Simulation summary

rigid-ion Morse (force field) gives SrTiO3 (space group R-3) (+1.5% biaxial strain in the (10-10) plane) an energy relative to the unstrained cell of 4.115 meV/atom and a mean in-plane stress, positive in tension of 3.146 GPa.
HISS+SOC predicts that Ge5S3Te2 (space group C2/m) has a calculated smallest direct gap of 0.702 eV.
r2SCAN predicts that B1 PbTe (uniaxial strain ∥ [110]: +1.5%) has an energy relative to the unstrained cell of 1.178 meV/atom and a uniaxial stress, positive in tension of 0.725 GPa.
LDA predicts that orthorhombic PbGe (space group Imm2) has a lowest optical phonon at the zone centre (negative if imaginary) of 22.45 cm⁻¹.